* cyclic C(CH₂CH₃)CH₂CH₂CHCH adsorbed on the Rh(100) surface: RPBE//rev-vdW-DF2 (remark: the same calculation in rev-vdW-DF2 missed its lab check) formation energy (against CH4(g) and H2(g)) 7.07 eV
* vapor-phase ligand metathesis of Ta(CH₃)₃Cl₂ with GeH₄ giving TaH(CH₃)₃Cl and GeH₃Cl: ωB97M-V//ωB97X-D3(BJ) (remark: not checked against measurements) reaction enthalpy at 298 K 113.5 kJ/mol, Gibbs energy of reaction at 100 °C and 1 bar 104.5 kJ/mol, Gibbs energy of reaction at 200 °C and 1 bar 101.0 kJ/mol, Gibbs energy of reaction at 300 °C and 1 bar 97.3 kJ/mol, Gibbs energy of reaction at 400 °C and 1 bar 93.4 kJ/mol
* C substituting for Si close to the interface between SiO₂ and 4H-SiC(112̄0), z = 0.6 Å into a-SiO₂ (z = 0 at interface 2), bonding neighbors: 1 C, 3 O: r2SCAN meta-GGA (remark: one site in one model; a metastable level in HSE06; the same calculation in HSE06 missed its lab check) transition level above valence band of 4H-SiC (+2/+1) 0.14 eV
* gaseous AuF3, name: gold trifluoride: B2GP-PLYP-D3(BJ)//ωB97X-D3(BJ) (remark: not checked against measurements) vertical electron affinity 4.01 eV, adiabatic electron affinity 4.44 eV, anion vertical detachment energy 4.96 eV
* fluorinated anatase TiO₂(101), with 10.3 F per nm², reaction Ti* + 4 F* + 3 SiH4(g) → Ti vacancy + TiH3F(g) + 3 SiH3F(g) at a top Ti atom (originally bonded to 4 O and 2 F), 1.16 nm² slab cell: RPBE//r²SCAN+rVV10 (remark: r2SCAN+rVV10 missed its lab check on which materials etch) overall reaction energy per atom removed 4.58 eV
* beta-gallium oxide (No. 12), Na_Ga, Ga site, CN = 6 (O), d_avg = 2.00 Å, M = 0 μB (q = 0), 1 μB (q = -1): r2SCAN meta-GGA (remark: the spin is unsure; one vibration describes it poorly; such values missed their lab check) effective phonon energy (charge 0, along the 0/-1 configuration coordinate) 77 meV, effective phonon energy (charge -1, along the 0/-1 configuration coordinate) 37 meV
* hydroxylated α-Al2O3(0001), with 15.3 bridging OH per nm², reaction O-H* + SnMe4 → O-SnMe3* + CH4 (first ligand exchange), 1.37 nm² cell: transition-state theory on r²SCAN+rVV10 (remark: this method missed its lab check on barriers) log10 of the rate constant of crossing the barrier in s⁻¹ (from the adsorbed state, 100 °C) -9.7, log10 of the rate constant of crossing the barrier in s⁻¹ (from the adsorbed state, 200 °C) -5.0, log10 of the rate constant of crossing the barrier in s⁻¹ (from the adsorbed state, 300 °C) -1.9, log10 of the rate constant of crossing the barrier in s⁻¹ (from the adsorbed state, 400 °C) 0.2
* rutile TiO2 with 1 Ga for Ti and 1 Sb for Ti in 16 formula units, lowest arrangement found, stress-free, space group Fmm2, the ideal rutile cell's axes a ≤ b: r²SCAN+rVV10 (remark: not checked against measurements; the cell is polar, so this may be a frozen ferroelectric's response; undoped rutile TiO2 comes out much too soft; includes local shifts around the defects) ionic polarization from formal charges 1.4 μC/cm²